Calculated properties

r2SCAN meta-GGA gives a neutral Te-on-Bi antisite (Te$_{\mathrm{Bi}}$) in LiGeBiTe$_{3}$ in P3m1, trigonal (24 atoms/cell) a mean outward shift of the defect site's first shell of neighbours of 0.010 Å and a largest shift of a host atom of 0.162 Å.
DFT-LDA gives the (010) surface of Pt$_{4}$Pd$_{3}$ in Immm, orthorhombic (t$_{film}$ = 3.9 Å) (remark: doubtful: it includes the strain energy of another functional's geometry) a surface energy of 2.50 J/m2.
SevenNet-l3i5 (machine-learned potential) predicts that Cs$_{3}$KTe$_{2}$Cl$_{8}$I$_{4}$ in P$\bar{4}$m2, tetragonal has a volume of 38.7 Å³/atom.
r2SCAN meta-GGA predicts that Nb$_{2}$CoSi$_{2}$ in C2/m, monoclinic has a volume of 14.1 Å³/atom.
DFT (PBEsol) predicts that the (110) surface of SrY$_{2}$Te$_{4}$ in Cmcm, orthorhombic (t$_{film}$ = 8.3 Å) has a calculated band gap of 1.56 eV.
r2SCAN meta-GGA predicts that CeCoC$_{2}$ in Cc, monoclinic has a formation energy of -0.38 eV/atom.
WC predicts that Ba$_{2}$MgS$_{2}$I$_{2}$ in I4/mmm, tetragonal (remark: doubtful: it includes the strain energy of another functional's geometry) has a formation energy of -2.09 eV/atom.
optB88-vdW gives the (100) surface of FePd$_{6}$Zn$_{5}$ in C2/m, monoclinic (t$_{film}$ = 19.6 Å) a work function of 4.60 eV.